Simulation summary

## gas-phase Mo(CH₃)₃F₃···Al(CH₃)₃ adduct formed prior to ligand exchange to Mo(CH₃)₄F₂ and Al(CH₃)₂F, singlet state
ωB97X-D3(BJ) results
r(Al–F) for the bond made in the reaction: 1.94 angstrom
MBO of the Al–F bond that forms in the reaction: 0.33

## TS for the homogeneous vapor-phase exchange of ligands that converts AlHF₂ and SiH₄ into AlH₂F and SiH₃F, reaction path with 2S+1 = 1
ωB97X-D3(BJ) results
interatomic distance R(Al-F) of the cleaving bond: 1.80 angstrom
Mayer bond order (MBO) of the Al–F bond being broken: 0.61
interatomic distance R(Si-H) of the cleaving bond: 1.74 angstrom
Mayer bond order (MBO) of the Si–H bond being broken: 0.45
r(Al–H) for the bond being formed: 1.68 angstrom
forming-bond Al-H Mayer BO: 0.50

## pre-reaction complex of the gas-phase protolysis AlFI₂ + HI → AlI₃ + HF, singlet state
ωB97X-D3(BJ) results
length of the Al–F bond that is cleaved in the reaction: 1.65 angstrom
Al-F MBO (bond broken on reaction): 1.11
length of the H–I bond that is cleaved in the reaction: 1.61 angstrom
H-I MBO (bond broken on reaction): 0.96
r(Al–I) for the bond made in the reaction: 2.77 angstrom
MBO of the Al–I bond that forms in the reaction: 0.46

## pre-reaction complex of the gas-phase protolysis AlF₃ + HBr → AlBrF₂ + HF, singlet state
ωB97X-D3(BJ) results
length of the Al–F bond that is cleaved in the reaction: 1.66 angstrom
Al-F MBO (bond broken on reaction): 1.07
length of the H–Br bond that is cleaved in the reaction: 1.43 angstrom
H-Br MBO (bond broken on reaction): 0.95
r(Al–Br) for the bond made in the reaction: 2.60 angstrom
MBO of the Al–Br bond that forms in the reaction: 0.41

## product-side complex on the gas-phase ligand-exchange pathway from Ti(CH₃)₂F₂ + Al(CH₃)₃ to Ti(CH₃)₃F + Al(CH₃)₂F, singlet state
ωB97X-D3(BJ) results
r(Al–F) for the bond made in the reaction: 1.81 angstrom
MBO of the Al–F bond that forms in the reaction: 0.59

## ligand redistribution RhH₂F₄(g) + AlH₃(g) → RhH₃F₃(g) + AlH₂F(g)
ωB97X-D3(BJ) results
length of the newly formed Al–F bond in the second product: 1.66 angstrom
Mayer bond order (MBO) of the newly formed Al–F bond in the second product: 1.08
Hirshfeld charge at the Al center of the second product: 0.61 e